DFT results

r2SCAN with HSE06 band edges run on CaMg3SiN4 (I41/a), Mg vacancy, site 16f at 0.02 0.09 0.06, in the growth that favours it most finished: formation energy with Fermi level at valence band top (charge +2) = 2.30 eV
r2SCAN with HSE06 band edges run on Ga1 In3 N4 (Cm), N_i center, in equilibrium with the phases into which the crystal would decompose (remark: further charges may be stable) finished: formation energy with Fermi level at valence band top (charge +2) = 0.70 eV
r2SCAN with HSE06 band edges run on Al1 F6 Y1 (Fm-3m), O_F center, in the growth that favours it most finished: formation energy with Fermi level at valence band top (charge +1) = 0.23 eV
r2SCAN with HSE06 band edges run on barium disilicate (Pnma), O_i center, in the growth that favours it most finished: formation energy with Fermi level at valence band top (charge +2) = 0.84 eV
r2SCAN with HSE06 band edges run on calcium scandate (Fd-3m), O_i center, in the growth that favours it most (remark: further charges may be stable) finished: formation energy with Fermi level at valence band top (charge +1) = 0.95 eV
r2SCAN with HSE06 band edges run on pucherite (BVO), Pb_Bi center, in the growth that favours it most finished: formation energy with Fermi level at valence band top (charge +1) = 0.28 eV
r2SCAN with HSE06 band edges run on Ba2 F2 O9 Ti4 (C2/m), Cl_O center, site 2a at 0 0 0, in the growth that favours it most (remark: further charges may be stable) finished: formation energy with Fermi level at valence band top (charge +1) = -1.42 eV
r2SCAN+rVV10 with HSE06 band edges run on In2 Mo1 O10 Te2 (P21/c), Nb_Mo center, in the growth that favours it most finished: formation energy with Fermi level at valence band top (charge 0) = 2.15 eV, formation energy with Fermi level at valence band top (charge -1) = 3.33 eV
r2SCAN with HSE06 band edges run on scheelite-type LuVO4 (I41/a), Mo on V's site, in the growth that favours it most (remark: further charges may be stable) finished: formation energy with Fermi level at valence band top (charge +1) = -3.22 eV, formation energy with Fermi level at valence band top (charge 0) = 0.01 eV
r2SCAN+rVV10 with HSE06 band edges run on O1 Te1 Zr1 (P4/nmm), F_O center, in the growth that favours it most (remark: further charges may be stable) finished: formation energy with Fermi level at valence band top (charge +1) = -0.18 eV
r2SCAN with HSE06 band edges run on Ba4 O5 Sr1 (I4/m), Cl_O center, site 2b at 0 0 0.5, in the growth that favours it most (remark: further charges may be stable) finished: formation energy with Fermi level at valence band top (charge +1) = -2.36 eV, formation energy with Fermi level at valence band top (charge 0) = 1.13 eV
r2SCAN with HSE06 band edges run on B6 Ba2 Mg1 O12 (R-3), La_Ba center, in the growth that favours it most finished: formation energy with Fermi level at valence band top (charge +1) = -3.31 eV, formation energy with Fermi level at valence band top (charge 0) = 2.62 eV, formation energy with Fermi level at valence band top (charge -1) = 7.67 eV, formation energy with Fermi level at valence band top (charge -2) = 14.56 eV, formation energy with Fermi level at valence band top (charge -3) = 20.12 eV
r2SCAN with HSE06 band edges run on A-type lanthana, W_La center, in the growth that favours it most (remark: further charges may be stable) finished: formation energy with Fermi level at valence band top (charge +3) = -7.35 eV, formation energy with Fermi level at valence band top (charge +2) = -3.95 eV, formation energy with Fermi level at valence band top (charge +1) = -0.23 eV, formation energy with Fermi level at valence band top (charge 0) = 3.41 eV, formation energy with Fermi level at valence band top (charge -1) = 7.66 eV, formation energy with Fermi level at valence band top (charge -2) = 12.08 eV
r2SCAN with HSE06 band edges run on Mg1 N2 Zn2 (P-3m1), Mg_Zn center, in equilibrium with the phases into which the crystal would decompose finished: formation energy with Fermi level at valence band top (charge 0) = 0.28 eV
r2SCAN with HSE06 band edges run on ferroelectric LN, Fe_Nb center, in the growth that favours it most (remark: further charges may be stable) finished: formation energy with Fermi level at valence band top (charge +3) = -1.88 eV, formation energy with Fermi level at valence band top (charge +2) = -0.24 eV, formation energy with Fermi level at valence band top (charge +1) = 0.80 eV, formation energy with Fermi level at valence band top (charge 0) = 1.98 eV, formation energy with Fermi level at valence band top (charge -1) = 4.39 eV, formation energy with Fermi level at valence band top (charge -2) = 6.62 eV
r2SCAN with HSE06 band edges run on K2NiF4-type calcium orthogermanate (I4/mmm), Ge_i center, in the growth that favours it most finished: formation energy with Fermi level at valence band top (charge +2) = -0.15 eV, formation energy with Fermi level at valence band top (charge +1) = 3.26 eV
r2SCAN with HSE06 band edges run on Sr2Zr3O8 (C2/m), Nb on Zr's site, site 4h at 0 0.26 0.5, in the growth that favours it most (remark: further charges may be stable) finished: formation energy with Fermi level at valence band top (charge +1) = -3.87 eV, formation energy with Fermi level at valence band top (charge 0) = 0.50 eV, formation energy with Fermi level at valence band top (charge -1) = 5.38 eV
r2SCAN with HSE06 band edges run on N3 Sc1 Y2 (P-3m1), O_N center, site 1b at 0 0 0.5, in the growth that favours it most (remark: further charges may be stable; Its formation energy is below zero at every Fermi level, so either the crystal takes up this defect in bulk, or a competing phase that would limit it isn't listed) finished: formation energy with Fermi level at valence band top (charge +1) = -1.59 eV, formation energy with Fermi level at valence band top (charge 0) = -0.60 eV
r2SCAN with HSE06 band edges run on cubic diamond (carbon), Bi_C center, in the growth that favours it most finished: formation energy with Fermi level at valence band top (charge +1) = 16.22 eV, formation energy with Fermi level at valence band top (charge 0) = 20.67 eV, formation energy with Fermi level at valence band top (charge -1) = 25.89 eV
r2SCAN with HSE06 band edges run on Ba1 O17 Si5 Y4 (P21/m), Ba_Y center, site 4f at 0.35 0.66 0.02, in the growth that favours it most (remark: further charges may be stable) finished: formation energy with Fermi level at valence band top (charge 0) = 2.43 eV, formation energy with Fermi level at valence band top (charge -1) = 4.17 eV
r2SCAN with HSE06 band edges run on zirconium titanate (P2/c), Va_Zr center, in the growth that favours it most finished: formation energy with Fermi level at valence band top (charge +4) = 2.98 eV
r2SCAN with HSE06 band edges run on Ge1 O4 Ti1 (Cmmm), Ti_i center, in the growth that favours it most (remark: further charges may be stable) finished: formation energy with Fermi level at valence band top (charge +4) = -7.46 eV, formation energy with Fermi level at valence band top (charge +3) = -4.88 eV
r2SCAN with HSE06 band edges run on Al1 B6 O18 Sc1 Sr6 (R-3), Gd_Sr center, in the growth that favours it most finished: formation energy with Fermi level at valence band top (charge +1) = -3.49 eV, formation energy with Fermi level at valence band top (charge 0) = 2.20 eV, formation energy with Fermi level at valence band top (charge -1) = 8.04 eV
r2SCAN with HSE06 band edges run on Ba1 O9 Si3 Sn1 (P-6c2), Sn_Si center, in the growth that favours it most finished: formation energy with Fermi level at valence band top (charge +1) = 0.80 eV